AlMe3 adsorbed on fluorinated monoclinic HfO2(001), with 7.6 bridging F per nm², coverage 0.95 per nm², intact
functional: ωB97M-V//r²SCAN+rVV10
remark: not checked against measurements; one of several forms of this termination; counts from the monomer, though the vapour can be largely dimers; the surface is metastable, as it has a lower form
adsorption energy (negative if bound): -1.79 eV

SiH2(NEt2)2 adsorbed on amorphous Si3N4 with 4.3 NH2 and 4.3 NH per nm², 0.43 intact molecules per nm²
functional: rev-vdW-DF2//r²SCAN+rVV10
remark: not checked against measurements; one small patch, and a learned potential made the glass; the surface is metastable, as it has a lower form
adsorption energy (negative if bound): -0.80 eV

Si(100)-(2×1) with one H on each dimer atom and adsorbed ClF₃, 0.85 intact molecules per nm²
functional: ωB97M-V//r²SCAN+rVV10
remark: not checked against measurements; at best metastable, as a reacted form is lower in r2SCAN+rVV10
adsorption energy (negative if bound): -0.09 eV

AlEt3 adsorbed on bare Mo(110), coverage 0.89 per nm², intact
functional: rev-vdW-DF2
remark: the same calculation in r2SCAN+rVV10 missed its lab check; counts from the monomer, though the vapour can be largely dimers; at best metastable, as a reacted form is lower in r2SCAN+rVV10
adsorption energy (negative if bound): -2.27 eV

ZrCp(NMe2)3 adsorbed on TiN(111), with a full layer of NH in the places of the next N, 0.68 intact molecules per nm²
functional: vdW-DF2
remark: not checked against measurements; an idealized termination
adsorption energy (negative if bound): -0.75 eV

SiCl₃I* on the Si-terminated RhSi(011) surface (MnP structure type, axes b < a < c)
functional: r²SCAN+rVV10//rev-vdW-DF2
remark: the same calculation in rev-vdW-DF2 missed its lab check
adsorption energy E_ads (negative = bound): -0.71 eV
formation energy relative to HCl(g), SiH₄(g), HI(g) and H₂(g): -3.85 eV

TaF₅ on clean Rh(111), 1.01 intact molecules per nm²
functional: rev-vdW-DF2
remark: the same calculation in r2SCAN+rVV10 missed its lab check; counts from the monomer, though the vapour can be largely dimers
adsorption energy (negative if bound): -0.68 eV

clean amorphous InGaZnO₄ with adsorbed ZnCl₂, 0.86 intact molecules per nm²
functional: HSE06-D3//r²SCAN+rVV10
remark: not checked against measurements; one small patch, and a learned potential made the glass
adsorption energy (negative if bound): -2.92 eV

W(NtBu)2(NMe2)2 adsorbed on amorphous Al2O3 with 7.2 OH per nm², 0.45 intact molecules per nm²
functional: r²SCAN+rVV10
remark: not checked against measurements; one small patch, and a learned potential made the glass; the surface is metastable, as it has a lower form; at best metastable, as a reacted form is lower in r2SCAN+rVV10
adsorption energy (negative if bound): -1.56 eV

OH on C-type (bixbyite) In₂O₃(111) after fluorination to 3.4 bridging F per square nanometre, 0.56 intact molecules per nm²
functional: HSE06-D3//r²SCAN+rVV10
remark: not checked against measurements
adsorption energy (negative if bound): -0.95 eV

ZrCp(NMe2)3 adsorbed on α-cristobalite SiO2(101) with 4.9 Si-CH3 per nm², coverage 0.61 per nm², intact
functional: r²SCAN+rVV10
remark: not checked against measurements
adsorption energy (negative if bound): -0.62 eV

SiH₄ on the Si-terminated C49-TiSi₂(021) surface (a < c < b)
functional: rev-vdW-DF2
remark: this method missed its lab check
adsorption energy E_ads (negative = bound): -0.22 eV